First-principles data

Crystal & System & Functional & Remark & net per-cycle Pt growth at 400 °C [atoms/nm²] & net per-cycle Si growth at 400 °C [atoms/nm²] \\
\hline
thermal atomic layer deposition of PtSi from sequential Pt(CH$_{2}$CHCH$_{2}$)$_{2}$ and Si$_{3}$H$_{8}$ pulses on the silicon-terminated PtSi(011) surface (lattice parameters b < a < c) & doses: 10 Pa for 2 s then 100 Pa for 10 s, with 5 s purges & a mean-field microkinetic model on r2SCAN+rVV10//rev-vdW-DF2 (worse than guessing on published processes) & this model missed its lab check; growth from the precursor alone may be false; the model has no sink for the precursor's carbon, so any that stays limits growth; saturation is unsure, as dense layers rebuild the surface; no growth of PtSi, with solid C favoured; that may be false, as this functional puts deposition too far uphill; not yet steady; a gap in growth may be false, as a full layer can jam in the model & 0.0064 & 0.0064 \\